DFT results

## rutile TiO$_{2}$, neutral F interstitial (F$_{i}$), titanium-rich, 24 atoms/cell
SevenNet-l3i5 (machine-learned potential) results
formation energy: 0.68 eV

## Ge4SSe2Te (space group Pm), neutral S-on-Se antisite (site 1 of 2), 32-atom cell, from the pure elements
DFT (LDA) results
formation energy: -0.26 eV

## alpha-Pt$_{2}$Si(101), t$_{film}$ = 9.9 Å
DFT (LDA) results
average DOS within approximately ±0.2 eV of the Fermi level: 0.314 states/eV per atom

## MoWS$_{4}$, In-for-Mo substitution (In$_{Mo}$) in a sheet, with 16.7% indium and +1% equibiaxial strain in the sheet plane
DFT (PBEsol) results
remark: doubtful
total spin moment per cell: 0.994 μ_B

## TiCr$_{2}$S$_{4}$(001) (space group C2/m, monoclinic), t$_{film}$ = 10.6 Å
DFT (PBEsol) results
total magnetic moment per atom: 0.41 μB per atom

## TiN(001), t$_{film}$ = 10.6 Å
revPBE results
remark: doubtful: it includes the strain energy of another functional's geometry
E$_{surf}$: 1.04 J/m²

## TiZrHfN$_{3}$ (space group P3m1, trigonal), Sc-for-Zr substitution (Sc$_{Zr}$), Sc doping level: 11.1%
optB88-vdW results
average DOS within approximately ±0.4 eV of the Fermi level: 0.345 states/eV per atom

## GeSiO$_{4}$ (space group C2/m, monoclinic)
HSE06@PBE results
calculated E$_{g}$^dir: 6.339 eV